Calculated properties

When ordered Ge0.4Si0.6Se (P-1, No. 2) is calculated with r2SCAN, the density is 4.07 g/cm³, the energy above competing phases is 44 meV/atom and the cohesive energy is 3.79 eV/atom.
When Mn2B5 (P6_3/mmc, No. 194) is calculated with PBEsol, the density is 5.29 g/cm³, the energy above competing phases is 24 meV/atom and the states at Fermi level is 0.21 per eV per atom.